Calculated properties

Calculations on iron ruthenium oxide (Fe3RuO6) (Ia-3, No. 206) with r2SCAN+U yield a modulus of rigidity (G) of 72 GPa and a Young's modulus of 194 GPa.